- Ga$_3$AlSb$_2$As$_2$ [Pmm2], +3% biaxial strain in the (100) plane: r2SCAN strain energy 18.58 meV per atom, half-trace of the in-plane stress tensor (compression negative) 3.778 GPa
- SnSe (tin selenide), two-dimensional crystal, +2% biaxial strain in its plane: PBE strain energy 5.320 meV per atom, mean normal membrane stress (tension positive) 0.851 N/m, directional harmonic mean hole mass ⟨1/m$_h$*⟩⁻¹ 0.203 m_e
- Ge$_3$Si$_3$N$_8$ [P$\bar{6}$], +2% biaxial strain in the (0001) plane: PBEsol strain energy 12.75 meV per atom, half-trace of the in-plane stress tensor (compression negative) 8.859 GPa
- HgCd2S2Se [P3m1], +3% shear strain between [0001] and [11-20]: Stillinger-Weber (force field) strain energy 2.111 meV per atom, shear stress σ$_s$ 0.868 GPa
- TaW$_4$Nb$_3$ [Cmmm], +4.5% shear strain between [001] and [010]: PET-OMat-S (machine-learned potential) strain energy 9.281 meV per atom, shear stress σ$_s$ 3.938 GPa
- Cd$_3$SeTe$_2$ [C222], -3% biaxial strain in the (100) plane: r2SCAN strain energy 13.04 meV per atom, half-trace of the in-plane stress tensor (compression negative) -2.252 GPa
- Ba$_2$TiSnO$_6$ [P4/mmm], +1% biaxial strain in the (001) plane: PET-OMat-S (machine-learned potential) strain energy 2.373 meV per atom, half-trace of the in-plane stress tensor (compression negative) 2.683 GPa
- ZnHgSTe [Pmm2], +4.5% shear strain between [100] and [001]: LDA strain energy 4.792 meV per atom, shear stress σ$_s$ 1.348 GPa